compound, symmetry, method, remark, heat of formation [eV atom⁻¹]
Sc5Ru4In, P4/mmm, N12, doubtful: it includes the strain energy of another functional's geometry, -0.51